Computed values

At the GGA-PBEsol level, a (10-10) thin film of scandium cobalt germanide ScCoGe (approximately 11 Å thick, indexed in the ordered unit cell, with Ti on the outermost Sc sites) shows an electron work function of 4.15 eV.